With the RPA on the spins' coupling (on r2SCAN+U's orbitals), we obtain for thortveitite-type Mn$_{2}$O$_{7}$P$_{2}$ (remark: too small to rank the orders) an energy of antiparallel relative to parallel spins in the random phase approximation of -2 meV per magnetic atom.